Computed values

## Sr5Ca in P4/mmm, No. 123
PBEsol results
electronic DOS in a window of about ±0.2 eV centered on the Fermi energy: 1.229 states/eV per atom

## Y5Bi4Se in I4/m, No. 87
r2SCAN results
electronic DOS in a window of about ±0.2 eV centered on the Fermi energy: 0.232 states/eV per atom

## ZrMoSi in Pnma, No. 62, (010) slab, 3.5 Å thin film
r2SCAN+SOC results
electronic DOS in a window of about ±0.2 eV centered on the Fermi energy: 0.683 states/eV per atom

## ZrNb2Mo2, (001) film, about 9 Å thick (on the ordered crystal's own axes)
HSEsol results
electronic DOS in a window of about ±0.2 eV centered on the Fermi energy: 0.903 states/eV per atom

## AuAsTe in C2/m, No. 12, (001) slab, 11.8 Å thin film
HSE06 results
remark: doubtful
electronic DOS in a window of about ±0.2 eV centered on the Fermi energy: 0.251 states/eV per atom

## ScAgAs2 in P4/nmm, No. 129
OFR2 results
electronic DOS in a window of about ±0.2 eV centered on the Fermi energy: 0.306 states/eV per atom

## Cu2In2Sb in C2/m, (100) surface, 17.2 Å film
HSE06 results
electronic DOS in a window of about ±0.2 eV centered on the Fermi energy: 0.297 states/eV per atom

## PdCu3 in P6_3/mmc, No. 194
BEEF-vdW results
electronic DOS in a window of about ±0.2 eV centered on the Fermi energy: 0.332 states/eV per atom

## Hf2RhZn, (110) film, thickness ~9 Å, Cu replacing the outermost Rh atoms
optB88-vdW results
electronic DOS in a window of about ±0.2 eV centered on the Fermi energy: 1.049 states/eV per atom

## Cr3B2 in P4/mbm, (101) surface, 6.3 Å film
r2SCAN results
remark: doubtful
electronic DOS in a window of about ±0.2 eV centered on the Fermi energy: 0.515 states/eV per atom
spin polarization ratio near the Fermi energy: -5.14 %
maximum local spin moment: 2.708 Bohr magnetons

## Ba2Ag in I4/mmm, No. 139, (101) slab, 11.7 Å thin film
HSE06 results
electronic DOS in a window of about ±0.2 eV centered on the Fermi energy: 0.974 states/eV per atom

## WRh3 in Pm-3m, No. 221, (311) slab, 10.4 Å thin film
vdW-DF3-opt2 results
electronic DOS in a window of about ±0.2 eV centered on the Fermi energy: 0.865 states/eV per atom